Simulation summary

DFT-PBE run on rhombohedral FeTlO₃ (R-3c, rhombohedral) finished: mean nearest-neighbour (NN) spacing = 2.033 angstrom, a-axis length = 5.444 angstrom, unit-cell parameter c = 13.27 angstrom, mean distance d_avg of the 6 nearest atoms from the Fe site = 1.979 angstrom
DFT-PBEsol run on wurtzite AlN (P63mc), +2.25% shear strain between [0001] and [1-100] finished: mean nearest-neighbour (NN) spacing = 1.888 angstrom, shortest N nearest-neighbour distance = 1.887 angstrom, largest N–ligand distance in the first coordination shell = 1.904 angstrom
PBE+D3(BJ) run on monoclinic ordered WS₁.₇₅Te₀.₂₅ (Cm, monoclinic), +1.6% [100] uniaxial strain, lateral dimensions fixed finished: mean nearest-neighbour (NN) spacing = 2.435 angstrom, shortest Te nearest-neighbour distance = 2.708 angstrom, largest Te–ligand distance in the first coordination shell = 2.720 angstrom
DFT-r2SCAN run on cesium tin(IV) iodide double perovskite, +2% [001] uniaxial strain, lateral dimensions fixed finished: mean nearest-neighbour (NN) spacing = 3.177 angstrom, shortest I nearest-neighbour distance = 2.885 angstrom, largest I–ligand distance in the first coordination shell = 2.896 angstrom